DFT results

According to EAM (force field), CoNi$_{5}$Cu$_{4}$ in P4/mmm, #123 has an elastic modulus C$_{44}$ of 107.8 GPa, a Hill-averaged Poisson ratio of 0.289, a v$_{L}$ (polycrystal) of 5.296 km/s, an aggregate shear-wave velocity V$_{S}$ of 2.887 km/s and a θ$_{D}$ from the mean sound velocity of 427.5 K.

According to MACE-MPA-0 (machine-learned potential), Na$_{2}$ThAs$_{2}$ in P$\bar{3}$m1, #164 has an elastic modulus C$_{44}$ of 27.83 GPa, a Hill-averaged Poisson ratio of 0.275, a v$_{L}$ (polycrystal) of 3.889 km/s, an aggregate shear-wave velocity V$_{S}$ of 2.167 km/s and a θ$_{D}$ from the mean sound velocity of 240.3 K.

According to MACE-MPA-0 (machine-learned potential), YAu$_{2}$Al$_{2}$ in I4/mmm, #139 has an elastic modulus C$_{44}$ of 31.89 GPa and a Hill-averaged Poisson ratio of 0.391.

At the PBEsol level, TiNb$_{3}$ in Fm$\bar{3}$m, #225 shows an elastic modulus C$_{44}$ of 16.98 GPa, a Hill-averaged Poisson ratio of 0.427, a v$_{L}$ (polycrystal) of 4.994 km/s, an aggregate shear-wave velocity V$_{S}$ of 1.782 km/s and a θ$_{D}$ from the mean sound velocity of 233.6 K. In the lab, Ti0.25Nb0.75 (alloy, Im-3m) shows a Debye temperature of 265 K (calorimetric, low-temperature specific heat).

According to SevenNet-l3i5 (machine-learned potential), MoRhCo2 in P3m1 has an elastic modulus C$_{44}$ of 43.29 GPa, a Hill-averaged Poisson ratio of 0.383, a v$_{L}$ (polycrystal) of 5.806 km/s, an aggregate shear-wave velocity V$_{S}$ of 2.529 km/s and a θ$_{D}$ from the mean sound velocity of 360.7 K.

According to PBEsol, Ag$_{2}$TlAlS$_{4}$ in I$\bar{4}$, #82 has an elastic modulus C$_{44}$ of 22.85 GPa, a Hill-averaged Poisson ratio of 0.379, a v$_{L}$ (polycrystal) of 4.078 km/s, an aggregate shear-wave velocity V$_{S}$ of 1.803 km/s and a θ$_{D}$ from the mean sound velocity of 213.9 K.

At the SevenNet-l3i5+D3(BJ) (machine-learned potential) level, Ag$_{2}$HfCl$_{6}$ in P$\bar{3}$1m, #162 shows an elastic modulus C$_{44}$ of 1.83 GPa and a Hill-averaged Poisson ratio of 0.399.

According to MACE-MPA-0 (machine-learned potential), TiMn$_{2}$O$_{6}$ in P$\bar{3}$1m, #162 (remark: not the ground state) has an elastic modulus C$_{44}$ of 111.5 GPa, a Hill-averaged Poisson ratio of 0.278, a v$_{L}$ (polycrystal) of 8.244 km/s, an aggregate shear-wave velocity V$_{S}$ of 4.570 km/s and a θ$_{D}$ from the mean sound velocity of 703.6 K.